tricalcium diarsenide (space group P-3m1, No. 164); HSE06; calculated VBM–CBM gap: 1.43 eV
AgIn2Ga3S4Se4 (space group P2, No. 3); PET-OMat-S (machine-learned potential); V/N: 25.9 Å³ per atom
KRbRuSe2Cl4 (space group I-4m2, No. 119); PBEsol; calculated VBM–CBM gap: 0.00 eV
Hf3Se2 (space group I4/mmm), +1% uniaxial strain along [110]; HSE06+D3(BJ); V/N: 19.8 Å³ per atom
Lu10CuAu (space group I4/mmm); r2SCAN; V/N: 26.5 Å³ per atom
silver aluminum diselenide (space group P-4m2, No. 115); PBEsol; bulk modulus K: 62 GPa
SrAuZn (space group Imma, No. 74), keeping the SrRhZn lattice; PBEsol; electron-phonon mass enhancement parameter λ: 0.477; conduction-electron mean free path at room temperature: 6.342 nm
beta-molybdenum digermanide (space group I4/mmm, No. 139), -3.6% [100] uniaxial strain; PET-MAD-S 1.6 (machine-learned potential) (remark: without LO-TO splitting); highest optical phonon frequency at Γ: 249 cm^-1
LaCu2GeSi (space group I4mm, No. 107); r2SCAN+SOC; DOS within ~0.2 eV of EF: 0.276 states/eV per atom
LiTlC (space group F-43m, No. 216); r2SCAN; V/N: 14.3 Å³ per atom
MoSe3 (space group Imma); LDA; DOS within ~0.2 eV of EF: 0.632 states/eV per atom
ZrIn6 (space group Fm-3m, No. 225); r2SCAN; V/N: 25.2 Å³ per atom